Ge diffusion along the Σ5(310)[001] STGB in fcc Au / DFT-PBEsol (remark: the same calculation in r2SCAN missed its lab check) / diffusion barrier of the Ge_AuV_Au pair along [001] 0.53 eV / diffusion barrier of the Ge_AuV_Au pair along [1-30] 0.53 eV